When NaCuNi2F8 (space group Cmmm) is calculated with r2SCAN+U, the a-axis hole effective mass is 5.9 m0 and the effective hole mass parallel to b is 16 m0.
We ran DFT (r2SCAN) on SrPtIn4 (space group Pmma) and found that its L* (CIELAB colour) is 85, its CIELAB red-green coordinate a* is 0.00, its color parameter b* is 0.00 and its metric chroma C*ab is 0.00.
We ran hybrid DFT (HSE06) on CrFeCuS4 (space group P4122) and found that its calculated direct band gap is 0.60 eV.
When AlTaTi (space group Pnma) is calculated with DFT (r2SCAN), the formation enthalpy is -0.3 eV/atom.
When BaRb2P4O12 (space group I-4) is calculated with DFT (r2SCAN), the average QTAIM charge of Rb is 0.91 e, the average QTAIM charge of Ba is 1.71 e, the average QTAIM charge of P is 3.85 e and the average QTAIM charge of O is -1.58 e.
When C15 V2Zr (space group Fd-3m) is calculated with DFT (r2SCAN), the reflectance at 450 nm is 61 %, the reflectance at 550 nm is 62 %, the reflectance at 633 nm is 62 % and the reflectance at 650 nm is 62 %.
When La2Mg2Rh4B (space group I4/mmm) is calculated with DFT (r2SCAN), the L* (CIELAB colour) is 77, the CIELAB red-green coordinate a* is -1, the color parameter b* is 8 and the metric chroma C*ab is 8.
When AlIn3La12 (space group P4/mmm) is calculated with DFT (r2SCAN), the NN La–Al separation is 3.52 Å, the nearest-neighbour La–La distance is 3.52 Å and the NN La–In separation is 3.57 Å.
We ran r2SCAN+rVV10 on BiSn4Sb3 (space group Pm-3m) and found that its reflectance at 450 nm is 88 %, its reflectance at 550 nm is 87 %, its reflectance at 633 nm is 86 % and its reflectance at 650 nm is 86 %.
When Ni4IrGa5 (space group P4/mmm) is calculated with DFT (r2SCAN), the average QTAIM charge of Ni is -0.34 e, the average QTAIM charge of Ir is -0.93 e and the average QTAIM charge of Ga is 0.46 e.
When Ba3RhO6 (space group C2/m) is calculated with r2SCAN shifted to the HSE06 gap, the refractive index for 589 nm light polarised at an angle of 29° to the b-axis is 2.89, the refractive index at 589 nm for light polarized at 35° to a is 3.31 and the RI at 589 nm (16° from the c axis) is 3.28.
We ran r2SCAN+rVV10 on Al(NO3)(SeO4)·7H2O (space group P-1) and found that its E_hull is 0.0 meV/atom, its crystal binding energy relative to isolated atoms is 3.85 eV/atom and its mass density is 2.17 g cm⁻³.
When SnZn2La2 (space group P4/mbm) is calculated with DFT (r2SCAN), the ρλ along the worst axis is 24.2 ×10⁻¹⁶ Ω m².
When Ba4P3 (space group Pbam) is calculated with r2SCAN+rVV10, the nearest-neighbour P–P distance is 2.26 Å and the NN Ba–P separation is 3.10 Å.
When Sb5Se8 (space group F-43m) is calculated with r2SCAN+rVV10, the average QTAIM atomic volume of Sb is 23.4 Å³ and the average QTAIM atomic volume of Se is 35.7 Å³.
When SnIn5Pd6 (space group Cmmm) is calculated with DFT (r2SCAN), the calculated fundamental gap including spin–orbit effects is 0.00 eV.
We ran r2SCAN+rVV10 on HfSc5Sb6 (space group C2/m) and found that its N(EF) is 0.24 per eV per atom.
When NpLi2F8 (space group I4/mmm) is calculated with DFT (r2SCAN), the neptunium site moment is 0.94 μ_B.
When CuAg5F8 (space group I-4) is calculated with DFT (r2SCAN), the hole effective mass in the ab plane is 3.0 m0 and the hole effective mass along the c axis is 10 m0.
We ran DFT (r2SCAN) on Al2Na3As3 (space group Cmcm) and found that its average QTAIM atomic volume of Na is 10.7 Å³, its average QTAIM atomic volume of Al is 7.5 Å³ and its average QTAIM atomic volume of As is 46.6 Å³.
We ran r2SCAN+rVV10 on Ga2Ag2Te3S (space group C2) and found that its elastic stiffness C46 is -1.0 GPa.
We ran DFT (r2SCAN) on Ag4Cu3 (space group I4/mmm) and found that its unscreened Drude plasma energy is 8.72 eV, its lowest bare plasma energy over all polarisations is 8.44 eV, its plasmonic quality factor −ε1/ε2 at 633 nm is 3.7, its solar absorptance at zero transmittance is 15 %, its T_vis of a 10 nm film is 49 % and its spectral width of the hyperbolic regime is 0.00 eV.
We ran hybrid DFT (HSE06) on NaK2H2Cl (space group P4/mmm) and found that its calculated direct band gap is 3.42 eV and its calculated fundamental gap including spin–orbit effects is 3.42 eV.
When PtPd3La2As4 (space group P-4m2) is calculated with DFT (r2SCAN), the Vzz at the La nucleus is -2.62 ×10²¹ V/m², the η of the EFG at La is 0.43, the magnitude of the La quadrupole coupling constant is 13.0 MHz and the highest nuclear quadrupole resonance frequency of lanthanum is 2.74 MHz.
We ran DFT (r2SCAN) on Sn2IrCoLa6 (space group C2/m) and found that its 400–700 nm absorption cross section per volume of a sphere in water in the small-particle limit is 14 μm²/μm³ and its 700–1350 nm absorption cross section per volume of a sphere in water in the small-particle limit is 5.4 μm²/μm³.
When NbRbCs2Br8 (space group P2/m) is calculated with r2SCAN+rVV10 shifted to the HSE06 gap, the n∞ is 2.00, the high-frequency relative permittivity is 3.98, the n at 589 nm is 1.86, the long-wavelength birefringence is 0.072, the optical birefringence at 589 nm is 0.410 and the optical absorption edge at 1 μm⁻¹ (direct transitions only) is 1.26 eV.
When NiInB2O6 (space group P-1) is calculated with r2SCAN+U, the Vzz at the Ni nucleus is -5.82 ×10²¹ V/m², the η of the EFG at Ni is 0.13, the magnitude of the Ni quadrupole coupling constant is 22.8 MHz, the highest nuclear quadrupole resonance frequency of nickel is 11.4 MHz, the Vzz at the In nucleus is -8.70 ×10²¹ V/m² and the η of the EFG at In is 0.26.
We ran r2SCAN+rVV10 on TiCeRbSe4 (space group P21/m) and found that its spin splitting between the valence band edges is 0.81 eV and its opposite-spin conduction band edge above the CBM is 0.31 eV.
When IrRhBa2O6 (space group C2/m) is calculated with hybrid DFT (HSE06), the maximum absolute site-projected moment within Ir spheres is 0.86 μ_B, the maximum absolute site-projected moment within O spheres is 0.17 μ_B and the maximum absolute site-projected moment within Rh spheres is 0.12 μ_B.
When IrNi5Fe2 (space group Pbam) is calculated with DFT (r2SCAN), the N(EF) is 0.44 per eV per atom.
We ran r2SCAN+rVV10 on KBa3NpS6 (space group R-3c) and found that its magnitude of the Np spin magnetic moment with spin-orbit coupling is 2.10 μ_B.
We ran DFT (r2SCAN) on KHg2 (space group Imma) and found that its 400–700 nm absorption cross section per volume of a sphere in water in the small-particle limit is 16 μm²/μm³ and its 700–1350 nm absorption cross section per volume of a sphere in water in the small-particle limit is 20 μm²/μm³.